First-principles data

orthorhombic Al5As3Se3 (Pmm2, No. 25), at p = 1 GPa by mBJ (remark: doubtful) -> electron band mass 0.38 m_0